Compound & Case & Theory & Remark & Calculated majority-channel Ta d gap-level centroid, E − E_VBM [eV] & Calculated minimum energy of the spin-majority Ta d level in the band gap, measured from the valence band maximum [eV] & Calculated upper edge of the majority-spin tantalum d level in the band gap above the valence-band maximum [eV] & Filling fraction of the majority-spin Ta d state in the bandgap [%] & Tantalum share of the majority-spin Ta d band in the band gap [%] \\
\hline
β-Ga2O3 (C2/m) with Ta on 4.17% of the Ga sites (1.6×10²¹ cm⁻³) & periodic array of neutral dopants, site beside 6 O, at the undoped r2SCAN lattice, site symmetry m, no spin-orbit coupling & TASK on r2SCAN geometries & not checked against measurements; dopant states pin the Fermi level, so the carrier count is an estimate & 4.00 & 3.93 & 4.05 & 100 & 78 \\